DFT results

crystal	method	remark	log10 of an upper bound on the high-pressure rate constant in s⁻¹ at 200 °C	log10 of an upper bound on the high-pressure rate constant in s⁻¹ at 300 °C	log10 of an upper bound on the high-pressure rate constant in s⁻¹ at 400 °C
the gas-phase reaction ZrHCl3 → ZrHCl2 + Cl	a collision-limit estimate on CCSD(T)//PBE0-D3(BJ)	not checked against measurements	-36.9	-27.5	-20.8